We ran PBEsol at r²SCAN's lattice on S on O's site in monoclinic HfO2 (P21/c) (charge 0, at a 3-fold site of O, C1 symmetry) and found that its ⟨d(S–Hf)⟩ over 2 Hf neighbors of the defect S is 2.370 Å.